Simulation summary

Q: What does r²SCAN with hybrid band edges give for amorphous Zr0.6Be0.4O1.6 on top of 4H-SiC (remark: a learned potential made the glass; this method failed a lab check: barrier for electrons)?
A: The electron barrier is 0.545 eV.

Q: What does r²SCAN+rVV10 with HSE06 band edges give for a CsCl-type TbMg (110) contact to orthorhombic Sr2SnS4 (100) (remark: this method failed a lab check: a barrier's change between two metals on one substrate; 4f levels left out)?
A: The electron barrier is 0.50 eV and the hole barrier is 3.08 eV.

Q: What does r²SCAN give for Ge_Si substitutional impurity at the TiSi(101)∥Si(001) interface (0.84·10¹⁴ at./cm²) (remark: an idealized interface; this method failed its lab check)?
A: The segregation energy (from the interior of Si) is -0.05 eV, the segregation energy (from the interior of TiSi) is -0.39 eV and the shift of the electron barrier (doped less clean) is -0.01 eV.

Task: estimate the r²SCAN+rVV10 with HSE06 band edges result for the 2D heterostructure SnSe2/ZrNCl.
Answer: electron barrier from the lower sheet into the upper -0.529 eV

Task: estimate the r²SCAN+rVV10 result for P-3m1 CaMg2N2(0001) on C2/c Nb2O5(001).
Answer: work of separation 1.38 J/m², shortest distance across 1.85 Å and interface dipole -2.01 eV

Q: What does r²SCAN+rVV10 give for Pnma Ni3B(011) on F-43m ZnTe(110) (remark: this method failed a lab check: work of separation)?
A: The work of separation is 1.84 J/m².

Task: estimate the r²SCAN+rVV10 result for the Ir (111)/RuO2 (101) interface.
Answer: work of separation 2.37 J/m², work of adhesion (at most twice the metal's surface energy) 2.37 J/m², contact angle 101 degrees and spacing 1.69 Å

Q: What does r²SCAN give for the Ni3Si/SiGe (110) metal-semiconductor junction?
A: The interface energy is 0.96 J/m².